Calculated properties

SevenNet-0 (machine-learned potential) predicts that AuCu2GeTe4 (space group Fmm2) has an average volume per atom of 28.2 Å3/atom.
PET-OMat-S (machine-learned potential) predicts that AgRu (space group P4/mmm) has an average volume per atom of 15.8 Å3/atom.
r2SCAN meta-GGA gives MnGe4Te5 (space group I4) (remark: not the ground state; without LO-TO splitting) an ω_max(Γ) of 144 1/cm.
DFT-LDA predicts that CaLaIrNi (space group Amm2) (remark: doubtful: it includes the strain energy of another functional's geometry) has an E_f of -0.38 eV atom⁻¹.
MACE-MPA-0 (machine-learned potential) gives europium diselenide (EuSe2) (space group Immm) a lowest zone-centre optic mode frequency (negative when imaginary) of -28.03 1/cm.
r2SCAN meta-GGA gives GaB3N4 (space group Imm2) an electron band mass of 0.61 mₑ.
r2SCAN meta-GGA gives B2 MnPd ((111) plane strained biaxially by -3%) (remark: not the ground state) a net magnetic moment μ of 2.27 μB/atom.
SevenNet-l3i5 (machine-learned potential) gives TiCoNi2 (space group P4/mmm) ((001) plane strained biaxially by +2%) an average volume per atom of 11.9 Å3/atom.
HSE06 hybrid DFT predicts that CoAuCu2In8 (space group I4/mmm) has a density of electronic states g(E) within roughly 0.4 eV on either side of the Fermi level of 0.369 states/eV per atom.
rVV10 gives C20H10Cl8O4 (space group P-1) an average volume per atom of 12.7 Å3/atom.
WC gives hafnium germanate (HfGeO4) (space group Cmmm) an electron band mass of 0.31 mₑ.
HSE06 hybrid DFT predicts that Ag2HfSeO6 (space group Fm-3m) (with the lattice vectors of Ag2HfTeO6) has a mean NN distance of 2.053 angstrom and a mean Se-site bond distance (CN = 6) of 1.830 angstrom.